Calculated properties

HSE06 gives AgGaSO (P1) (P1 chemical order, 55% hetero-pairs) (remark: doubtful: it includes the strain energy of another functional's geometry) a relative energy E_rel (reference: I212121 ordering) of 1.653 meV atom⁻¹.

LDA gives KAlSeTe (P21) (remark: doubtful: it includes the strain energy of another functional's geometry) a relative energy E_rel (reference: I212121 ordering) of -16.96 meV atom⁻¹.

PBEsol gives CdGePSb (Cc) (P1 chemical order, 67% hetero-pairs) a relative energy E_rel (reference: I212121 ordering) of -28.57 meV atom⁻¹.

B1WC gives CuAlSTe (Ama2) (remark: doubtful: it includes the strain energy of another functional's geometry) a relative energy E_rel (reference: I212121 ordering) of 43.49 meV atom⁻¹.

PBEsol predicts that CdSnAsP (P1) has a relative energy E_rel (reference: I212121 ordering) of 2.719 meV atom⁻¹.

PBEsol gives MgSnCSe (Pmm2) a relative energy E_rel (reference: I212121 ordering) of -3.986 meV atom⁻¹.